Simulation summary

Sc5Si3 (space group P63/mcm, no. 193), Hf_Sc center (8-fold site), on 1 of 30 sublattice sites / PET-MAD-S 1.6 (machine-learned potential) / energy of substitution: 0.27 eV
Cd3STe2 (space group Imm2, no. 44), Br_S center, on 1 of 5 sublattice sites / GGA-PBEsol / energy of substitution: 0.68 eV
LaRhSn5 (space group P4/mmm, no. 123), Sb_Sn center (11-fold site), on 1 of 20 sublattice sites / r²SCAN+rVV10 (remark: doubtful: the cells may differ in a second way, such as a distortion that only some of them made, so their differences needn't come from the stated change) / energy of substitution: 0.06 eV
K2Li2SSe (space group P4mm), N substituting for S, 1 in 4 / HSE / energy of substitution: 5.35 eV
La2Ir4CuP3 (space group P-4m2, no. 115), Ca_La center, on 1 of 6 sublattice sites / MACE-MPA-0 (machine-learned potential) / energy of substitution: 0.90 eV
fluorite PuO2, Cl_O center, on 1 of 16 sublattice sites / SevenNet-l3i5 (machine-learned potential) / energy of substitution: 3.53 eV
Ba5Ag2Sn (space group Fmmm, no. 69), Pb_Ag center, on 1 of 8 sublattice sites / DFT-LDA (remark: doubtful: it includes the strain energy of another functional's geometry) / energy of substitution: -1.03 eV
wolframite-type MgWO4 (space group P2/c, no. 13), In_W center, on 1 of 4 sublattice sites / GGA-PBEsol / energy of substitution: 9.51 eV
Mg3Cd3Se2Te4 (space group P3m1, no. 156), In_Mg center (site 2 of 3), on 1 of 9 sublattice sites / r²SCAN / energy of substitution: 2.30 eV
Ti5Ge3 (space group P-31m), Ga substituting for Ge, 1 in 18 / GGA-PBEsol / energy of substitution: 0.73 eV
ordered PbS0.5Se0.5 (space group Pm, no. 6), Cl_S center (site 2 of 3), on 1 of 6 sublattice sites / r²SCAN (remark: doubtful: it includes the strain energy of another functional's geometry) / energy of substitution: -0.21 eV
CdHg2SSe2 (space group Cm, no. 8), Te_S center, on 1 of 6 sublattice sites / SG4 (remark: doubtful: it includes the strain energy of another functional's geometry) / energy of substitution: 0.38 eV
ordered WS0.5Se0.5Te (space group P3m1, no. 156), As_Se center, on 1 of 4 sublattice sites / SevenNet-l3i5 (machine-learned potential) (remark: doubtful: it includes the strain energy of another functional's geometry) / energy of substitution: 0.83 eV
Zr2MoB6 (space group P6/mmm, no. 191), Sc_Zr center, on 1 of 12 sublattice sites / GGA-PBEsol / energy of substitution: -0.23 eV
Ba2MgUO6 (space group Fm-3m), K substituting for Ba, 1 in 8 / HSE (remark: doubtful: it includes the strain energy of another functional's geometry) / energy of substitution: 5.15 eV
Ba2GaSn6 (space group Fm-3m, no. 225), Si_Ga center, on 1 of 4 sublattice sites / HSE / energy of substitution: 1.04 eV